Computed values

AlMe2Cl adsorbed on β-Si3N4(0001) with 6.0 Cl and 6.0 NH per nm², coverage 0.67 per nm², intact / ωB97M-V//r2SCAN+rVV10 (remark: not checked against measurements; at best metastable, as a reacted form is lower in r2SCAN+rVV10) / adsorption energy with respect to 1/2 (AlMe2Cl)2(g) 0.22 eV
clean Si(001)-2×1, with its top layer of Ge, reaction InCH3(g) → InCH3* (adsorption of a growth species), 2.36 nm² cell / RPBE//r2SCAN+rVV10 (remark: not checked against measurements) / adsorption energy (negative if bound) -1.17 eV
AlMe3 adsorbed on bare α-Al2O3(0001), coverage 0.73 per nm², intact / ωB97M-V//r2SCAN+rVV10 (remark: not checked against measurements; at best metastable, as a reacted form is lower in r2SCAN+rVV10) / adsorption energy relative to ½ Al2Me6 -3.37 eV
adsorbed TMA on the clean AlN (10-10) facet, coverage 1.08 per nm², intact / r2SCAN+rVV10 (remark: not checked against measurements; at best metastable, as a reacted form is lower in r2SCAN+rVV10) / adsorption energy relative to ½ Al2Me6 -2.46 eV
AlMe3 adsorbed on a free monolayer of MoSe2, coverage 0.66 per nm², intact / r2SCAN+rVV10 (remark: not checked against measurements) / adsorption energy relative to ½ Al2Me6 0.02 eV
AlMe2Cl adsorbed on zinc-blende ZnS(110), with one H2S for each top Zn, a third of them split into SH and H, coverage 0.82 per nm², intact / r2SCAN+rVV10 (remark: not checked against measurements) / adsorption energy with respect to 1/2 (AlMe2Cl)2(g) -0.59 eV
adatom of nitrogen on the (110)-oriented tungsten surface, 1.8 N atoms/nm², most stable site / r2SCAN+rVV10 on rescaled rev-vdW-DF2 geometries (remark: the same calculation in rev-vdW-DF2 missed its lab check on pure metals) / nitrogen adsorption energy ΔE_ads referenced to NH3(g) − 3/2 H2(g) (negative values are exothermic) -1.10 eV
AlCl3/monoclinic WO3(001) adsorption system, bare surface, coverage 0.92 per nm², intact / HSE06-D3//r2SCAN+rVV10 (remark: not checked against measurements) / adsorption energy with respect to 1/2 Al2Cl6(g) -1.28 eV
adatom of oxygen on the (110)-oriented niobium surface, 1.6 O atoms/nm², most stable site / r2SCAN+rVV10 on rescaled rev-vdW-DF2 geometries (remark: the same calculation in rev-vdW-DF2 missed its lab check on pure metals) / O adsorption energy E_ads referenced to gas-phase H2O minus H2 (negative values are exothermic) -2.70 eV
AlCl3 on the (101) face of fluorinated anatase TiO2 with 5.2 terminal F and 5.2 bridging F per nm², coverage 0.86 per nm², intact / r2SCAN+rVV10 (remark: not checked against measurements) / adsorption energy with respect to 1/2 Al2Cl6(g) -0.28 eV
clean GaAs(001)-β2(2×4), reaction As4(g) → As4* (adsorption of a growth species), 2.55 nm² cell / ωB97M-V//r2SCAN+rVV10 (remark: not checked against measurements) / adsorbate binding energy E_b (negative if bound) -0.85 eV
one Cl2 molecule on free-standing monolayer h-BN with a ten-atom hole (two fused rings) whose 8 rim atoms each carry one H, the relaxed defect's two sides differ, and one is called the upper / rev-vdW-DF2 on r2SCAN+rVV10 geometries (remark: r2SCAN+rVV10 missed its lab check on the few such cases measured; the molecule can also react with the sheet) / adsorption energy (in its physisorption well on the upper side, negative if bound) -0.303 eV / ΔE (in-pore well, vs. free gas) -0.042 eV